DFT results

With HSE06 on r2SCAN geometries, we obtain for an H atom (neighbours Zn at 1.61 Å (which has 3 O), Zn at 1.80 Å (4 O); nearest O at 2.60 and 2.74 Å) at an O vacancy with one H 2.5 Å away (charge -1; as H on metal; the missing O was bonded to 1 Ga and 2 Zn; the metals nearest to the vacant site are Zn at 1.3 Å, Ga at 1.7 Å, Ga at 2.8 Å, Zn at 2.9 Å and Zn at 3.4 Å) in amorphous In-Ga-Zn oxide (In:Ga:Zn = 1:3:6) (remark: such values missed their lab check, which had only other elements; a learned potential made the glass; metals trap two of the electrons, and in HSE06 such forms are almost never as stable as charge +1) a quadrupolar coupling C_Q(²H) of 0.052 MHz and an electric field gradient asymmetry parameter of 0.73.
Calculations on an H atom (neighbours In at 1.85 Å (which has 4 O), In at 2.09 Å (5 O); nearest O at 2.69 and 2.76 Å) at interstitial H (charge -1; as H on metal; nearest metals In at 1.8 Å, In at 2.1 Å, Zn at 3.0 Å, In at 3.1 Å and In at 3.4 Å) in amorphous In-Ga-Zn oxide (In:Ga:Zn = 4:1:1) with HSE06 on r2SCAN geometries (remark: such values missed their lab check, which had only other elements; a learned potential made the glass; usually not the lowest form at this charge) yield a quadrupolar coupling C_Q(²H) of 0.051 MHz and an electric field gradient asymmetry parameter of 0.29.
Calculations on an H atom (neighbours In at 1.92 Å (which has 5 O), Zn at 1.92 Å (4 O); nearest O at 2.45 and 2.80 Å) at an O vacancy holding one H (charge +1; as H on metal; the missing O was bonded to 3 In and 1 Zn; nearest metals In at 2.0 Å, Zn at 2.0 Å, In at 2.3 Å, In at 2.4 Å and Ga at 3.2 Å) in amorphous multicomponent oxide with In, Ga and Zn cations in a mole ratio of 2:1:1 with LAK on r2SCAN geometries (remark: such values missed their lab check, which had only other elements; a learned potential made the glass) yield a quadrupolar coupling C_Q(²H) of 0.045 MHz and an electric field gradient asymmetry parameter of 0.19.
Calculations on an H atom (neighbours Ga at 1.58 Å (which has 4 O); nearest O at 2.61 and 2.63 Å) at an O vacancy holding one H (charge +1; as H on metal; the missing O was bonded to 1 In and 2 Ga; nearest metals Ga at 1.9 Å, Ga at 2.2 Å, In at 2.8 Å, In at 3.4 Å and In at 3.5 Å) in amorphous multicomponent oxide with In, Ga and Zn cations in a mole ratio of 3:1:1 with HSE06 on r2SCAN geometries (remark: such values missed their lab check, which had only other elements; a learned potential made the glass) yield a quadrupolar coupling C_Q(²H) of 0.072 MHz and an electric field gradient asymmetry parameter of 0.17.
Calculations on an H atom (neighbours Ga at 1.59 Å (which has 4 O), Zn at 1.93 Å (3 O); nearest O at 2.69 and 2.77 Å) at an O vacancy holding one H (charge -1; as H on metal; the missing O was bonded to 1 In, 1 Ga and 1 Zn; nearest metals In at 1.6 Å, Zn at 1.9 Å, Ga at 2.1 Å, Ga at 3.1 Å and Ga at 3.3 Å) in amorphous multicomponent oxide with In, Ga and Zn cations in a mole ratio of 1:2:1 with r2SCAN (remark: such values missed their lab check, which had only other elements; a learned potential made the glass; it may ionize in a larger cell; metals trap two of the electrons, and in HSE06 such forms are almost never as stable as charge +1; includes a lasting rearrangement of the glass) yield a quadrupolar coupling C_Q(²H) of 0.073 MHz and an electric field gradient asymmetry parameter of 0.17.
Calculations on an H atom (of a hydroxyl; nearest O at 0.990 and 1.65 Å; its O has Ga at 1.97 Å (which has 5 O), Ga at 2.08 Å (5 O), Ga at 2.11 Å (5 O)) at interstitial H (charge -1; as a hydroxyl; nearest metals Ga at 2.3 Å, Ga at 2.5 Å, Ga at 2.5 Å, Ga at 2.6 Å and Ga at 2.7 Å) in amorphous multicomponent oxide with In, Ga and Zn cations in a mole ratio of 1:4:1 with LAK on r2SCAN geometries (remark: such values missed their lab check, which had only other elements; a learned potential made the glass; it may ionize in a larger cell; metals trap two of the electrons, and in HSE06 such forms are almost never as stable as charge +1) yield a quadrupolar coupling C_Q(²H) of 0.204 MHz and an electric field gradient asymmetry parameter of 0.09.
Calculations on an H atom (of a hydroxyl; nearest O at 0.992 and 1.73 Å; its O has Zn at 1.92 Å (which has 4 O), In at 2.46 Å (4 O), In at 2.59 Å (6 O)) at interstitial H (charge -1; as a hydroxyl; nearest metals Zn at 2.5 Å, In at 2.8 Å, In at 3.0 Å, In at 3.1 Å and Zn at 3.2 Å) in amorphous multicomponent oxide with In, Ga and Zn cations in a mole ratio of 2:1:2 with HSE06 on r2SCAN geometries (remark: such values missed their lab check, which had only other elements; a learned potential made the glass; metals trap two of the electrons, and in HSE06 such forms are almost never as stable as charge +1) yield a quadrupolar coupling C_Q(²H) of 0.217 MHz and an electric field gradient asymmetry parameter of 0.05.
Calculations on an H atom (neighbours Zn at 1.74 Å (which has 4 O), In at 2.00 Å (4 O); nearest O at 2.80 and 2.85 Å) at an O vacancy holding one H (charge +1; as H on metal; the missing O was bonded to 2 In and 1 Zn; nearest metals Zn at 1.9 Å, In at 2.2 Å, In at 2.5 Å, Zn at 3.2 Å and In at 3.2 Å) in amorphous In-Zn oxide (In:Zn = 5:1) with HSE06 on r2SCAN geometries (remark: such values missed their lab check, which had only other elements; a learned potential made the glass) yield a quadrupolar coupling C_Q(²H) of 0.042 MHz and an electric field gradient asymmetry parameter of 0.57.
With HSE06 on r2SCAN geometries, we obtain for an H atom (of a hydroxyl; nearest O at 0.975 and 1.85 Å; its O has Zn at 2.03 Å (which has 4 O), In at 2.22 Å (5 O), Ga at 2.27 Å (5 O)) at interstitial H (charge +1; as a hydroxyl; nearest metals Zn at 2.2 Å, Zn at 2.4 Å, In at 2.6 Å, Zn at 2.6 Å and Ga at 2.9 Å) in amorphous In-Ga-Zn oxide (In:Ga:Zn = 1:3:2) (remark: such values missed their lab check, which had only other elements; a learned potential made the glass) a quadrupolar coupling C_Q(²H) of 0.258 MHz and an electric field gradient asymmetry parameter of 0.08.
With HSE06 on r2SCAN geometries, we obtain for an H atom (neighbours Zn at 1.67 Å (which has 3 O), Zn at 1.69 Å (4 O); nearest O at 2.57 and 2.69 Å) at interstitial H (charge -1; as H on metal; nearest metals Zn at 1.7 Å, Zn at 1.7 Å, Zn at 2.5 Å, Zn at 2.7 Å and In at 3.0 Å) in amorphous multicomponent oxide with In, Ga and Zn cations in a mole ratio of 2:1:3 (remark: such values missed their lab check, which had only other elements; a learned potential made the glass; usually not the lowest form at this charge; includes a lasting rearrangement of the glass; the sign means little, as η is near 1) a quadrupolar coupling C_Q(²H) of 0.047 MHz and an electric field gradient asymmetry parameter of 0.90.
Calculations on an H atom (neighbours Ga at 1.60 Å (which has 3 O), Ga at 1.77 Å (4 O); nearest O at 2.39 and 2.66 Å) at an O vacancy holding one H (charge +1; as H on metal; the missing O was bonded to 3 Ga; nearest metals Ga at 1.9 Å, Ga at 2.0 Å, Ga at 2.3 Å, Ga at 3.4 Å and Ga at 3.4 Å) in amorphous Ga-Zn oxide (Ga:Zn = 5:1) with LAK on r2SCAN geometries (remark: such values missed their lab check, which had only other elements; a learned potential made the glass) yield a quadrupolar coupling C_Q(²H) of 0.109 MHz and an electric field gradient asymmetry parameter of 0.08.
With HSE06 on r2SCAN geometries, we obtain for an H atom (neighbours Zn at 1.59 Å (which has 3 O), Zn at 1.78 Å (3 O); nearest O at 2.58 and 2.63 Å) at an O vacancy with one H 2.2 Å away (charge -1; as H on metal; the missing O was bonded to 2 In and 1 Zn; the metals nearest to the vacant site are In at 1.6 Å, In at 1.8 Å, Zn at 2.3 Å, In at 3.2 Å and In at 3.3 Å) in amorphous indium zinc oxide with an atomic In:Zn ratio of 1:1 (remark: such values missed their lab check, which had only other elements; a learned potential made the glass; the structure isn't a minimum in HSE06; it may ionize in a larger cell; metals trap two of the electrons, and in HSE06 such forms are almost never as stable as charge +1) a quadrupolar coupling C_Q(²H) of 0.055 MHz and an electric field gradient asymmetry parameter of 0.61.
Calculations on an H atom (neighbours In at 1.82 Å (which has 4 O), In at 2.13 Å (5 O), In at 2.44 Å (4 O); nearest O at 2.79 and 2.81 Å) at an O vacancy holding two H (charge +2; as one H on metal and a hydroxyl; the missing O was bonded to 4 In; nearest metals In at 2.0 Å, In at 2.3 Å, In at 2.4 Å, In at 2.9 Å and In at 4.0 Å) in amorphous In<sub>2</sub>O<sub>3</sub> (a-In<sub>2</sub>O<sub>3</sub>) with LAK on r2SCAN geometries (remark: such values missed their lab check, which had only other elements; a learned potential made the glass) yield a quadrupolar coupling C_Q(²H) of 0.043 MHz and an electric field gradient asymmetry parameter of 0.48.
Calculations on an H atom (of a hydroxyl; nearest O at 0.990 and 1.58 Å; its O has Zn at 1.96 Å (which has 4 O), In at 2.12 Å (6 O)) at interstitial H (charge -1; as a hydroxyl; nearest metals In at 2.5 Å, Zn at 2.5 Å, In at 2.6 Å, In at 2.7 Å and In at 3.0 Å) in amorphous indium zinc oxide with an atomic In:Zn ratio of 2:1 with LAK on r2SCAN geometries (remark: such values missed their lab check, which had only other elements; a learned potential made the glass; it may ionize in a larger cell; metals trap two of the electrons, and in HSE06 such forms are almost never as stable as charge +1) yield a quadrupolar coupling C_Q(²H) of 0.206 MHz and an electric field gradient asymmetry parameter of 0.05.
Calculations on an H atom (neighbours In at 1.82 Å (which has 4 O); nearest O at 2.60 and 2.68 Å; H at 2.24 Å) at an O vacancy holding two H (charge 0; as two H on metals; the missing O was bonded to 2 In and 2 Ga; nearest metals Ga at 2.2 Å, In at 2.3 Å, In at 2.4 Å, Ga at 2.5 Å and In at 3.4 Å) in amorphous multicomponent oxide with In, Ga and Zn cations in a mole ratio of 2:3:1 with HSE06 on r2SCAN geometries (remark: such values missed their lab check, which had only other elements; a learned potential made the glass) yield a quadrupolar coupling C_Q(²H) of 0.048 MHz and an electric field gradient asymmetry parameter of 0.11.
With HSE06 on r2SCAN geometries, we obtain for an H atom (neighbours Zn at 1.63 Å (which has 3 O), Ga at 1.79 Å (4 O); nearest O at 2.39 and 2.60 Å) at an O vacancy holding one H (charge +1; as H on metal; the missing O was bonded to 2 Ga and 2 Zn; nearest metals Zn at 1.9 Å, Ga at 1.9 Å, Zn at 2.4 Å, Ga at 2.4 Å and Zn at 3.4 Å) in amorphous gallium zinc oxide with an atomic Ga:Zn ratio of 2:1 (remark: such values missed their lab check, which had only other elements; a learned potential made the glass) a quadrupolar coupling C_Q(²H) of 0.074 MHz and an electric field gradient asymmetry parameter of 0.31.